Relaxed structures from a DFT study of interstitial H near the interface of HfO2 on In-terminated InP(001)

They can include metastable forms and reference structures, such as a clean host or a free molecule. Learned potentials proposed many of the starting structures, and made any amorphous part.

A periodic cell (H3Hf40In48O91P40, net moment 1 μB), relaxed in r2SCAN:
222
Lattice="11.8136 0 0 0 11.8136 0 -0.8021 0.7051 27.9106" pbc="T T T"
O 1.323 1.623 0.222
In 9.149 5.591 0.156
In 11.657 8.81 0.217
In 5.268 9.265 0.236
H 9.581 10.475 0.238
In 8.752 0.171 0.597
In 11.529 3.122 0.737
In 2.72 0.137 1.133
P 7.16 4.505 1.475
P 10.029 7.486 1.641
P 4.001 7.556 1.625
P 1.315 4.844 1.661
P 6.921 10.552 1.746
P 4.299 1.924 1.843
P 1.035 10.345 1.947
P 10.003 1.705 2.141
In 5.649 6.063 2.956
In 8.454 9.008 3.093
In 2.626 3.338 3.232
In 11.545 6.08 3.212
In 5.585 0.211 3.312
In 8.398 3.215 3.341
In 2.639 8.931 3.324
In 11.481 0.105 3.423
P 4.222 4.728 4.644
P 7.022 7.518 4.599
P 1.217 1.671 4.671
P 9.97 4.682 4.717
P 9.92 10.415 4.713
P 4.074 10.522 4.742
P 7.026 1.669 4.817
P 1.11 7.55 4.791
In 11.395 3.068 6.092
In 5.601 9.02 6.147
In 2.617 0.206 6.233
In 5.54 3.192 6.217
In 8.485 6.131 6.198
In 2.747 6.189 6.152
In 11.438 9.042 6.236
In 8.532 11.954 6.209
H 2.3 3.458 6.526
P 1.457 4.322 7.34
P 10.014 1.617 7.683
P 4.118 1.672 7.698
P 7.034 4.635 7.705
P 4.127 7.618 7.72
P 9.983 7.554 7.689
P 7.089 10.449 7.666
P 1.119 10.537 7.69
In 8.531 3.121 9.137
In 11.532 6.068 9.104
In 5.619 11.969 9.068
In 2.666 3.116 9.241
In 5.562 6.101 9.208
In 8.556 9.009 9.203
In 2.583 9.058 9.186
In 11.48 11.977 9.223
P 7.063 1.603 10.589
P 10.019 4.604 10.577
P 4.119 10.566 10.562
P 1.125 1.71 10.672
P 4.014 4.689 10.711
P 7.073 7.548 10.678
P 1.102 7.584 10.669
P 10.062 10.425 10.715
In 5.529 3.09 11.986
In 5.569 9.095 12.043
In 2.67 12.042 12.042
In -0.287 3.276 12.138
In 8.566 6.016 12.115
In 8.527 11.911 12.079
In 2.491 6.159 12.254
In -0.345 8.923 12.331
P 9.989 1.694 13.435
P 6.982 4.523 13.457
P 1.307 10.548 13.533
P 4.146 1.654 13.604
P 4.091 7.723 13.569
P 7.02 10.499 13.595
P 9.974 7.336 13.745
P 0.932 4.784 13.792
In 11.358 11.89 14.707
In 2.811 3.441 14.754
In 5.611 6.137 14.806
In 8.313 2.908 14.856
In 8.398 8.895 15.003
In 2.958 9.398 15.114
In 5.756 12.123 15.094
O 10.175 10.208 15.174
O 3.974 5.075 15.6
In 11.009 6.014 15.788
O 7.228 1.497 15.939
O 9.494 4.326 15.889
O 7.089 7.178 15.888
O 4.468 10.632 16.038
H 2.127 8.957 16.553
O -0.396 7.954 16.727
O 2.499 3.088 16.809
O -0.188 11.837 16.768
O 0.951 5.661 17.139
Hf 10.709 9.875 17.053
O 8.617 9.055 17.159
Hf 3.127 5.123 17.439
O 5.06 1.17 17.595
O 6.994 3.637 17.693
Hf 8.926 4.101 17.79
O 2.997 7.128 17.849
O 6.817 11.252 17.787
O 9.106 2.059 17.915
O 10.253 5.776 17.921
Hf 7.188 7.411 17.873
O -0.053 2.839 17.961
Hf 4.836 10.872 17.971
Hf 7.103 1.532 18.15
Hf 3.391 2.027 18.241
Hf 0.976 7.565 18.226
O 5.821 8.817 18.271
O 9.748 11.145 18.32
Hf 10.925 1.093 18.386
O 4.393 3.865 18.351
O 5.465 6.319 18.356
O 0.578 9.558 18.351
O 2.928 11.796 18.425
Hf 0.068 4.566 18.805
O 7.841 5.615 18.942
Hf 8.105 10.19 19.026
O 2.041 4.861 19.215
Hf 5.983 4.574 19.444
Hf 4.247 7.675 19.422
O 8.5 7.993 19.402
O 3.98 9.785 19.539
O 9.923 4.165 19.608
O 0.452 11.913 19.619
Hf 1.866 10.45 19.678
O 6.295 2.596 19.842
O -0.213 6.865 19.88
O 2.141 8.193 19.949
O 7.724 12.281 19.899
Hf 9.515 6.344 20.016
O 3.081 2.486 20.158
O 10.394 1.505 20.515
O 4.153 5.631 20.505
O 6.796 9.826 20.625
O 9.5 10.138 20.608
O 5.001 12.117 20.658
O 0.31 4.067 20.792
Hf 2.316 4.308 21.17
O 0.541 9.903 21.346
Hf 10.952 11.484 21.255
Hf 6.765 1.411 21.405
O 4.851 8.011 21.384
Hf 4.971 10.229 21.433
Hf 10.241 3.3 21.474
O 6.492 5.002 21.483
O 2.83 11.097 21.495
O 9.302 5.231 21.732
Hf 0.984 7.799 21.712
Hf 3.381 1.265 21.761
O 8.238 2.749 22.045
Hf 8.208 9.904 22.118
O 1.974 2.683 22.319
Hf 5.013 6.142 22.329
O 1.824 5.988 22.361
O 5.008 2.105 22.528
O 8.212 7.981 22.496
O 6.713 11.414 22.606
O 0.433 12.273 22.617
O 9.665 11.232 22.837
O -0.479 7.717 22.932
O 2.294 8.759 22.98
O 3.916 4.536 23.068
Hf 7.86 4.622 23.158
O -0.608 3.399 23.252
Hf 1.625 10.69 23.262
O 4.614 10.198 23.417
O 2.735 0.759 23.755
Hf 0.759 2.07 23.915
O 6.521 6.073 23.852
O 4.03 6.806 24.127
O 6.557 3.283 24.334
O 9.09 5.954 24.311
O 8.041 9.851 24.26
O -0.062 10.021 24.293
Hf 4.611 3.006 24.404
Hf 2.224 5.672 24.403
Hf 8.046 7.753 24.48
O 8.966 3.442 24.576
Hf 6.248 10.889 24.611
O 10.837 0.918 24.744
O 2.185 3.592 24.687
O 0.185 5.9 24.796
O 5.994 8.48 24.766
Hf 3.73 8.812 24.778
Hf 9.88 10.805 24.805
O 5.228 0.912 24.933
Hf -0.118 8.039 24.9
O 2.45 10.372 25.122
Hf 10.432 4.67 25.168
O 1.961 7.607 25.278
O 7.956 12.035 25.275
O 9.795 8.577 25.391
Hf 7.821 2.153 25.601
Hf 5.493 6.558 25.709
Hf 3.403 12.091 25.773
O 1.431 1.222 25.913
O -0.075 3.231 25.863
O 4.964 4.627 25.948
O 4.831 10.438 26.093
O 3.716 2.386 26.39
O 7.347 6.882 26.382
Hf -0.617 1.197 26.639
O 4.177 7.787 26.647
Hf 1.848 3.274 26.677
O 2.228 5.231 26.687
O 10.667 11.071 26.745
O 9.404 2.019 26.959
O 9.805 5.047 27.12
O 0.192 8.19 27.058
O 6.738 2.265 27.294
In 2.001 7.176 27.497
O 3.133 11.593 27.742
In 5.119 3.478 27.8

A periodic cell (H3Hf40In48O91P40, net moment 1 μB), relaxed in r2SCAN:
222
Lattice="11.8136 0 0 0 11.8136 0 -0.8021 0.7051 27.9106" pbc="T T T"
H 9.521 10.457 0.149
O 1.337 1.61 0.223
In 9.149 5.587 0.162
In 11.678 8.81 0.228
In 5.275 9.267 0.237
In 8.731 0.148 0.583
In 11.536 3.113 0.73
In 2.726 0.126 1.141
P 7.164 4.496 1.493
P 10.04 7.482 1.639
P 4.007 7.554 1.616
P 1.326 4.828 1.659
P 6.922 10.538 1.766
P 4.312 1.91 1.851
P 1.04 10.344 1.976
P 9.997 1.685 2.108
In 5.637 6.065 2.961
In 8.466 8.994 3.1
In 2.639 3.322 3.234
In 11.552 6.069 3.208
In 5.592 0.207 3.329
In 8.432 3.202 3.344
In 2.643 8.899 3.329
In 11.468 0.126 3.43
P 7.045 7.489 4.601
P 1.216 1.677 4.683
P 10.016 4.647 4.728
P 4.214 4.727 4.654
P 9.941 10.395 4.715
P 4.103 10.475 4.74
P 7.072 1.639 4.82
P 1.137 7.503 4.799
In 11.501 3.116 6.174
In 5.654 3.243 6.166
In 2.686 6.071 6.221
In 8.528 6.107 6.188
In 5.62 8.971 6.159
In 11.463 9.007 6.223
In 2.574 11.913 6.177
In 8.566 11.925 6.228
H 2.942 2.82 6.589
P 3.812 1.983 7.415
P 10.047 1.612 7.677
P 1.121 4.643 7.662
P 7.08 4.641 7.726
P 4.12 7.57 7.705
P 9.981 7.563 7.692
P 7.086 10.437 7.663
P 1.116 10.498 7.707
In 5.574 12.016 8.999
In 8.557 3.094 9.143
In 11.472 6.11 9.145
In 5.567 6.095 9.211
In 2.607 9.027 9.185
In 8.548 9.014 9.205
In 11.485 11.97 9.228
In 2.533 3.248 9.253
P 4.125 10.567 10.541
P 7.059 1.591 10.575
P 10.024 4.593 10.592
P 1.132 1.698 10.679
P 4.025 4.684 10.72
P 7.077 7.542 10.681
P 1.108 7.57 10.67
P 10.064 10.42 10.717
In 5.536 3.072 11.981
In 5.57 9.098 12.034
In 2.683 12.028 12.035
In -0.278 3.26 12.15
In 8.566 6.009 12.122
In 8.525 11.907 12.074
In 2.502 6.149 12.262
In -0.344 8.915 12.326
P 9.99 1.685 13.439
P 6.982 4.515 13.454
P 1.31 10.536 13.524
P 4.151 1.643 13.604
P 4.096 7.723 13.568
P 7.023 10.494 13.592
P 9.979 7.331 13.747
P 0.94 4.776 13.796
In 11.364 11.881 14.704
In 2.82 3.432 14.754
In 5.616 6.133 14.802
In 8.315 2.904 14.857
In 8.401 8.89 15.002
In 2.961 9.392 15.114
In 5.762 12.116 15.094
O 10.18 10.201 15.173
O 3.982 5.069 15.598
In 11.015 6.009 15.789
O 7.232 1.491 15.94
O 9.498 4.322 15.889
O 7.093 7.173 15.886
O 4.473 10.627 16.038
H 2.13 8.959 16.553
O -0.39 7.948 16.726
O 2.506 3.083 16.809
O -0.182 11.83 16.766
O 0.958 5.655 17.138
Hf 10.715 9.869 17.052
O 8.622 9.049 17.159
Hf 3.134 5.118 17.437
O 5.066 1.164 17.595
O 7.001 3.631 17.692
Hf 8.932 4.095 17.79
O 3.003 7.123 17.848
O 6.822 11.246 17.787
O 9.112 2.053 17.914
O 10.26 5.77 17.921
Hf 7.195 7.405 17.872
O -0.047 2.832 17.959
Hf 4.842 10.867 17.97
Hf 7.109 1.526 18.15
Hf 3.397 2.022 18.241
Hf 0.983 7.559 18.227
O 4.4 3.86 18.349
O 5.828 8.812 18.272
O 9.754 11.139 18.32
Hf 10.931 1.087 18.385
O 5.471 6.314 18.355
O 0.583 9.552 18.352
O 2.934 11.791 18.425
Hf 0.075 4.56 18.804
O 7.848 5.61 18.941
Hf 8.11 10.185 19.027
O 2.048 4.856 19.213
Hf 5.989 4.569 19.443
Hf 4.253 7.67 19.421
O 8.507 7.987 19.402
O 3.986 9.779 19.538
O 9.93 4.16 19.608
O 0.457 11.907 19.619
Hf 1.872 10.444 19.677
O 6.301 2.591 19.841
O -0.206 6.859 19.88
O 2.148 8.187 19.948
O 7.73 12.275 19.898
Hf 9.523 6.339 20.014
O 3.088 2.481 20.157
O 10.401 1.499 20.514
O 4.16 5.625 20.504
O 6.803 9.82 20.626
O 9.505 10.134 20.609
O 5.008 12.112 20.657
O 0.318 4.061 20.79
Hf 2.324 4.302 21.169
O 0.547 9.897 21.346
Hf 10.959 11.478 21.255
Hf 6.772 1.407 21.405
O 4.857 8.005 21.383
Hf 4.977 10.224 21.432
Hf 10.248 3.295 21.474
O 6.5 4.999 21.481
O 2.836 11.091 21.494
O 9.312 5.228 21.732
Hf 0.991 7.794 21.712
Hf 3.389 1.26 21.761
O 8.245 2.745 22.042
Hf 8.214 9.9 22.121
O 1.982 2.678 22.318
Hf 5.02 6.137 22.329
O 1.83 5.982 22.359
O 5.016 2.101 22.528
O 8.217 7.977 22.5
O 6.721 11.41 22.605
O 0.44 12.268 22.616
O 9.675 11.221 22.84
O -0.471 7.715 22.933
O 2.302 8.755 22.979
O 3.924 4.53 23.068
Hf 7.868 4.621 23.156
O -0.598 3.394 23.251
Hf 1.632 10.685 23.262
O 4.622 10.194 23.417
O 2.741 0.752 23.753
Hf 0.767 2.064 23.913
O 6.527 6.069 23.852
O 4.035 6.8 24.126
O 6.566 3.28 24.332
O 9.096 5.953 24.312
O 8.046 9.848 24.264
O -0.054 10.017 24.297
Hf 4.621 3.002 24.406
Hf 2.229 5.666 24.401
Hf 8.051 7.75 24.484
O 8.977 3.442 24.568
Hf 6.255 10.889 24.61
O 10.846 0.912 24.744
O 2.191 3.587 24.686
O 0.191 5.896 24.797
O 5.998 8.474 24.765
Hf 3.738 8.807 24.776
Hf 9.887 10.801 24.809
O 5.229 0.909 24.93
Hf -0.112 8.036 24.902
O 2.459 10.367 25.122
Hf 10.437 4.668 25.171
O 1.967 7.602 25.276
O 7.964 12.039 25.26
O 9.802 8.575 25.392
Hf 7.835 2.153 25.598
Hf 5.499 6.552 25.708
Hf 3.407 12.088 25.772
O 1.437 1.221 25.908
O -0.069 3.232 25.87
O 4.976 4.62 25.953
O 4.84 10.438 26.095
O 3.723 2.383 26.394
O 7.35 6.879 26.385
Hf -0.609 1.195 26.639
O 4.182 7.781 26.644
Hf 1.856 3.269 26.677
O 2.24 5.227 26.682
O 10.676 11.069 26.754
O 9.415 2.022 26.949
O 9.806 5.046 27.122
O 0.202 8.189 27.06
O 6.74 2.256 27.287
In 2.01 7.169 27.493
O 3.135 11.589 27.741
In 5.128 3.472 27.804

A periodic cell (H3Hf40In48O91P40, charge +1), relaxed in r2SCAN:
222
Lattice="11.8136 0 0 0 11.8136 0 -0.8021 0.7051 27.9106" pbc="T T T"
In 9.148 5.583 0.141
O 1.337 1.591 0.229
In 11.641 8.798 0.202
In 5.261 9.222 0.203
H 9.634 10.47 0.306
In 8.763 0.161 0.603
In 11.498 3.072 0.678
In 2.732 0.116 1.122
P 7.134 4.511 1.462
P 1.297 4.803 1.611
P 3.995 7.535 1.631
P 10.029 7.466 1.638
P 6.919 10.521 1.718
P 4.308 1.903 1.845
P 1.05 10.317 1.94
P 10.008 1.693 2.168
In 5.631 6.057 2.971
In 8.451 8.989 3.072
In 2.627 3.338 3.181
In 11.567 6.055 3.168
In 5.59 0.179 3.292
In 8.348 3.201 3.296
In 2.64 8.903 3.326
In 11.492 11.871 3.4
P 7.034 7.499 4.604
P 1.261 1.65 4.663
P 4.195 4.688 4.66
P 9.944 4.68 4.673
P 9.924 10.384 4.709
P 4.078 10.501 4.737
P 7.028 1.639 4.806
P 1.118 7.499 4.784
In 11.133 2.77 5.794
In 5.609 9.006 6.142
In 2.625 0.159 6.247
In 5.545 3.162 6.202
In 8.478 6.104 6.212
In 2.768 6.165 6.161
In 11.451 9.003 6.217
In 8.506 11.899 6.201
H 0.515 4.074 7.014
P 9.995 1.568 7.69
P 4.09 1.681 7.678
P 7.02 4.617 7.699
P 9.977 7.549 7.688
P 4.151 7.608 7.716
P 7.064 10.444 7.679
P 1.117 10.5 7.682
P 1.365 4.84 7.86
In 8.525 3.126 9.123
In 5.602 11.989 9.079
In 2.673 3.116 9.229
In 5.573 6.097 9.221
In 11.451 6.179 9.239
In 2.607 9.05 9.178
In 8.548 9.014 9.209
In 11.503 11.941 9.229
P 7.077 1.604 10.584
P 10.018 4.584 10.587
P 4.124 10.562 10.563
P 1.136 1.7 10.65
P 4.034 4.672 10.71
P 7.084 7.542 10.684
P 1.128 7.615 10.705
P 10.065 10.419 10.718
In 5.548 3.086 11.997
In 2.678 12.041 12.042
In -0.262 3.26 12.14
In 8.57 6.013 12.132
In 5.58 9.095 12.05
In 8.532 11.907 12.085
In 2.511 6.138 12.262
In -0.341 8.941 12.364
P 9.995 1.695 13.428
P 6.993 4.523 13.465
P 1.314 10.559 13.538
P 4.155 1.651 13.601
P 4.1 7.719 13.565
P 7.024 10.502 13.598
P 0.942 4.777 13.787
P 9.983 7.337 13.751
In 11.36 11.897 14.712
In 2.822 3.437 14.755
In 5.618 6.137 14.815
In 8.327 2.909 14.865
In 8.402 8.897 15.008
In 2.965 9.392 15.114
In 5.759 12.125 15.108
O 10.185 10.206 15.167
O 3.978 5.077 15.595
In 11.006 6.019 15.802
O 7.239 1.497 15.935
O 9.502 4.331 15.894
O 7.096 7.181 15.886
O 4.472 10.627 16.034
H 2.117 8.951 16.539
O -0.398 7.955 16.728
O 2.501 3.088 16.805
O -0.184 11.842 16.767
O 0.95 5.662 17.136
Hf 10.716 9.879 17.053
O 8.621 9.058 17.158
Hf 3.128 5.125 17.437
O 5.063 1.17 17.578
O 6.997 3.64 17.689
Hf 8.927 4.105 17.796
O 2.998 7.13 17.845
O 6.819 11.254 17.782
O 9.108 2.063 17.913
O 10.253 5.781 17.929
Hf 7.191 7.412 17.875
O -0.052 2.844 17.96
Hf 4.839 10.871 17.969
Hf 7.106 1.535 18.148
Hf 3.396 2.028 18.237
Hf 0.978 7.565 18.228
O 4.395 3.867 18.346
O 5.823 8.818 18.269
O 0.585 9.56 18.345
O 9.752 11.149 18.317
Hf 10.927 1.099 18.387
O 5.466 6.32 18.352
O 2.934 11.797 18.422
Hf 0.068 4.569 18.808
O 7.841 5.617 18.949
Hf 8.109 10.194 19.022
O 2.042 4.868 19.212
Hf 5.983 4.575 19.444
Hf 4.249 7.676 19.419
O 8.501 7.996 19.401
O 3.983 9.785 19.537
O 9.925 4.167 19.614
O 0.454 11.915 19.617
Hf 1.869 10.453 19.675
O 6.298 2.597 19.837
O -0.211 6.868 19.884
O 2.144 8.194 19.946
O 7.729 12.283 19.893
Hf 9.515 6.349 20.022
O 3.085 2.489 20.153
O 10.399 1.51 20.515
O 4.158 5.628 20.504
O 6.8 9.83 20.622
O 9.504 10.14 20.604
O 5.006 12.12 20.653
O 0.314 4.067 20.794
Hf 2.322 4.31 21.166
O 0.544 9.905 21.345
Hf 10.955 11.486 21.251
Hf 6.772 1.413 21.401
O 4.854 8.011 21.381
Hf 4.973 10.23 21.426
Hf 10.246 3.304 21.477
O 6.494 5.001 21.486
O 2.833 11.101 21.49
O 9.306 5.231 21.738
Hf 0.985 7.8 21.707
Hf 3.389 1.268 21.756
O 8.242 2.751 22.044
Hf 8.212 9.905 22.113
O 1.98 2.686 22.317
Hf 5.016 6.144 22.328
O 1.83 5.991 22.357
O 5.015 2.11 22.525
O 8.217 7.981 22.493
O 6.722 11.421 22.605
O 0.435 12.277 22.615
O 9.667 11.235 22.833
O -0.477 7.718 22.93
O 2.3 8.761 22.976
O 3.918 4.538 23.073
Hf 7.859 4.62 23.157
O -0.6 3.414 23.266
Hf 1.628 10.692 23.254
O 4.619 10.206 23.41
O 2.741 0.762 23.751
Hf 0.769 2.069 23.908
O 6.521 6.072 23.855
O 4.032 6.808 24.129
O 6.564 3.277 24.346
O 9.088 5.953 24.312
O 8.045 9.854 24.256
O -0.06 10.024 24.289
Hf 4.618 3.005 24.4
Hf 2.228 5.672 24.395
Hf 8.048 7.754 24.475
O 8.972 3.435 24.573
Hf 6.255 10.896 24.604
O 10.833 0.926 24.742
O 2.178 3.594 24.689
O 0.193 5.904 24.793
O 5.994 8.481 24.757
Hf 3.734 8.819 24.761
Hf 9.882 10.804 24.797
O 5.231 0.916 24.931
Hf -0.114 8.043 24.894
Hf 10.442 4.668 25.142
O 2.452 10.374 25.115
O 1.966 7.61 25.275
O 7.963 12.035 25.292
O 9.799 8.579 25.392
Hf 7.834 2.156 25.61
Hf 5.493 6.563 25.706
Hf 3.408 12.09 25.764
O 1.431 1.226 25.9
O -0.083 3.244 25.899
O 4.971 4.63 25.95
O 4.835 10.442 26.078
O 3.717 2.385 26.393
O 7.342 6.895 26.383
Hf -0.603 1.184 26.632
Hf 1.847 3.278 26.677
O 2.244 5.232 26.688
O 4.182 7.81 26.653
O 10.672 11.065 26.741
O 9.422 2.021 26.989
O 9.785 5.038 27.104
O 0.194 8.185 27.059
O 6.755 2.267 27.31
In 2.008 7.178 27.48
O 3.134 11.569 27.732
In 5.117 3.468 27.785

A periodic cell (H3Hf40In48O91P40, charge +1), relaxed in r2SCAN:
222
Lattice="11.8136 0 0 0 11.8136 0 -0.8021 0.7051 27.9106" pbc="T T T"
In 9.147 5.586 0.145
O 1.328 1.616 0.223
In 11.655 8.812 0.21
In 5.267 9.249 0.219
H 9.597 10.468 0.259
In 8.761 0.168 0.588
In 11.521 3.108 0.711
In 2.724 0.133 1.124
P 7.152 4.504 1.474
P 1.31 4.833 1.643
P 4.002 7.549 1.626
P 10.028 7.482 1.631
P 6.922 10.544 1.732
P 4.3 1.921 1.847
P 1.034 10.349 1.951
P 10.006 1.7 2.141
In 5.639 6.055 2.957
In 8.456 9.002 3.071
In 2.618 3.336 3.213
In 11.545 6.073 3.184
In 5.589 0.203 3.296
In 8.389 3.204 3.322
In 2.647 8.935 3.308
In 11.486 0.112 3.425
P 7.026 7.515 4.594
P 1.213 1.693 4.691
P 4.198 4.721 4.66
P 9.969 4.676 4.696
P 9.921 10.405 4.705
P 4.074 10.526 4.741
P 7.024 1.662 4.811
P 1.114 7.543 4.767
In 11.367 3.07 6.09
In 5.603 9.018 6.129
In 2.624 0.216 6.226
In 5.537 3.182 6.206
In 8.471 6.096 6.169
In 2.737 6.203 6.15
In 11.478 9.057 6.203
In 8.534 11.947 6.19
H 2.128 3.627 6.649
P 1.309 4.457 7.466
P 9.981 7.565 7.644
P 10.017 1.596 7.679
P 4.108 1.685 7.709
P 7.029 4.628 7.699
P 4.144 7.607 7.712
P 1.124 10.544 7.684
P 7.083 10.453 7.654
In 8.511 3.092 9.098
In 2.614 9.076 9.143
In 5.617 11.974 9.071
In 2.652 3.127 9.247
In 5.571 6.096 9.211
In 8.539 9.029 9.197
In 11.48 11.966 9.228
In 11.26 6.326 9.394
P 7.074 1.593 10.591
P 10.009 4.538 10.598
P 4.132 10.553 10.562
P 1.136 1.691 10.668
P 4.03 4.677 10.707
P 7.09 7.537 10.674
P 1.165 7.601 10.685
P 10.069 10.41 10.716
In 5.534 3.071 11.991
In 5.587 9.087 12.049
In 2.686 12.032 12.042
In 8.554 6.005 12.143
In 8.532 11.896 12.087
In -0.241 3.244 12.165
In 2.524 6.119 12.278
In -0.346 8.935 12.366
P 9.997 1.685 13.43
P 6.983 4.505 13.462
P 1.322 10.541 13.53
P 4.154 1.64 13.609
P 4.106 7.713 13.565
P 7.023 10.496 13.602
P 9.984 7.324 13.747
P 0.946 4.776 13.8
In 11.365 11.883 14.709
In 2.825 3.428 14.765
In 5.62 6.128 14.821
In 8.33 2.9 14.868
In 8.403 8.892 15.009
In 2.97 9.38 15.119
In 5.759 12.117 15.121
O 10.191 10.192 15.161
O 3.979 5.071 15.597
In 11.004 6.016 15.812
O 7.242 1.491 15.935
O 9.498 4.328 15.889
O 7.1 7.176 15.883
O 4.471 10.619 16.04
H 2.109 8.948 16.538
O -0.396 7.951 16.727
O 2.5 3.085 16.811
O -0.182 11.835 16.762
O 0.951 5.659 17.136
Hf 10.717 9.875 17.053
O 8.623 9.052 17.154
Hf 3.13 5.124 17.444
O 5.063 1.167 17.574
O 6.997 3.638 17.687
Hf 8.927 4.101 17.795
O 2.998 7.13 17.844
O 6.819 11.252 17.78
O 9.107 2.06 17.912
O 10.252 5.776 17.922
Hf 7.192 7.409 17.875
O -0.057 2.841 17.956
Hf 4.839 10.867 17.976
Hf 7.106 1.532 18.151
Hf 3.398 2.024 18.241
Hf 0.978 7.561 18.232
O 4.396 3.863 18.347
O 5.465 6.316 18.346
O 5.825 8.816 18.27
O 0.584 9.555 18.344
O 9.75 11.146 18.31
Hf 10.926 1.095 18.388
O 2.934 11.793 18.424
Hf 0.068 4.565 18.809
O 7.841 5.614 18.948
Hf 8.108 10.192 19.023
O 2.042 4.867 19.214
Hf 5.983 4.574 19.446
Hf 4.249 7.673 19.422
O 8.5 7.993 19.399
O 3.981 9.781 19.538
O 9.924 4.168 19.612
O 0.453 11.91 19.614
Hf 1.868 10.448 19.678
O 6.297 2.595 19.835
O -0.214 6.862 19.882
O 2.142 8.19 19.947
O 7.727 12.281 19.892
Hf 9.514 6.346 20.025
O 3.084 2.487 20.154
O 10.398 1.506 20.509
O 4.159 5.632 20.499
O 6.799 9.827 20.62
O 9.503 10.14 20.602
O 5.003 12.116 20.646
O 0.313 4.062 20.792
Hf 2.32 4.307 21.17
O 0.543 9.903 21.343
Hf 10.955 11.484 21.253
Hf 6.767 1.41 21.402
O 4.854 8.011 21.382
Hf 4.974 10.229 21.43
Hf 10.242 3.299 21.477
O 6.493 5 21.483
O 2.832 11.098 21.492
O 9.305 5.229 21.737
Hf 0.985 7.799 21.712
Hf 3.383 1.265 21.757
O 8.239 2.747 22.042
Hf 8.211 9.903 22.114
O 1.977 2.683 22.317
Hf 5.015 6.143 22.328
O 1.826 5.988 22.357
O 5.012 2.104 22.523
O 8.218 7.979 22.491
O 6.715 11.415 22.601
O 0.436 12.275 22.614
O 9.666 11.232 22.833
O -0.479 7.718 22.93
O 2.297 8.76 22.977
O 3.916 4.535 23.062
Hf 7.857 4.62 23.159
O -0.604 3.406 23.257
Hf 1.627 10.691 23.26
O 4.615 10.204 23.413
O 2.738 0.762 23.753
Hf 0.764 2.069 23.912
O 6.52 6.074 23.851
O 4.03 6.806 24.127
O 6.557 3.283 24.334
O 9.087 5.953 24.311
O 8.042 9.851 24.254
O -0.061 10.022 24.29
Hf 4.611 3.004 24.399
Hf 2.223 5.673 24.398
Hf 8.046 7.753 24.476
O 8.967 3.438 24.572
Hf 6.251 10.892 24.607
O 10.837 0.921 24.74
O 2.184 3.594 24.686
O 0.188 5.902 24.794
O 5.992 8.481 24.76
Hf 3.731 8.815 24.768
Hf 9.88 10.805 24.801
O 5.23 0.916 24.931
Hf -0.119 8.041 24.898
O 2.452 10.374 25.12
Hf 10.435 4.668 25.153
O 1.962 7.609 25.274
O 7.958 12.034 25.279
O 9.795 8.579 25.391
Hf 7.821 2.153 25.6
Hf 5.492 6.56 25.706
Hf 3.405 12.092 25.769
O 1.432 1.224 25.908
O -0.078 3.236 25.874
O 4.966 4.628 25.947
O 4.834 10.442 26.087
O 3.717 2.387 26.393
O 7.343 6.888 26.38
Hf -0.612 1.195 26.633
O 4.177 7.798 26.649
Hf 1.848 3.277 26.674
O 2.234 5.234 26.687
O 10.67 11.071 26.742
O 9.407 2.017 26.965
O 9.798 5.043 27.112
O 0.195 8.192 27.059
O 6.743 2.266 27.298
In 2.007 7.181 27.484
O 3.134 11.584 27.739
In 5.118 3.475 27.791
